Calculated properties

1. bulk Janus 3R-MoSSe, freestanding sheet, 2-layer: r2SCAN (remark: doubtful) IP 5.97 eV
2. Li4BaN2 [I4_1/amd], (110) surface plane, 6.8 Å thick film: PBE IP 1.85 eV
3. HfZrO4 [I41/a], (110) surface, 3.6 Å film: PBE IP 5.91 eV
4. GaS [P63mc], sheet, 2 layers: r2SCAN+rVV10 IP 6.19 eV [measured: GaS (P63/mmc): ionisation energy 6.5 eV]
5. calcium hydride fluoride [F-43m], (110) surface plane, 11.5 Å thick film: HSE06 IP 5.67 eV
6. yttrium nitride, (001) thin film, around 12 angstroms thick, outermost yttrium swapped out for lanthanum: PBE IP 1.85 eV
7. hexagonal cadmium telluride, (10-10) surface plane, 4.0 Å thick film: PBEsol IP 5.34 eV [measured: CdTe (F-43m): ionisation energy 5.9 eV (sum of gap and electron affinity)]
8. CuInSSe [R3m], (11-20) surface plane, 6.0 Å thick film: RPBE IP 4.62 eV
9. cadmium oxide, (110) thin film, around 9 angstroms thick, outermost cadmium swapped out for magnesium: PBEsol IP 5.38 eV
10. gallium oxide, (100) thin film, around 12 angstroms thick, outermost gallium swapped out for indium: PBEsol IP 6.76 eV
11. ordered W0.5Mo0.5Te2 [Pmmn], freestanding sheet, 1L: PBE IP 4.08 eV
12. MoSeTe [Cm], freestanding sheet, 2-layer: LDA (remark: doubtful) IP 5.14 eV